Simulation summary

formula	symmetry	functional	calculated band gap [eV]
LaCCl	C2/m	HSE	0.00
BeSnP2	I-42d	r2SCAN+rVV10	1.17
MgNiIn	Fddd, orthorhombic	GGA-PBEsol	0.00
BiGa7Se20	Cm	G0W0 with spin-orbit coupling	1.79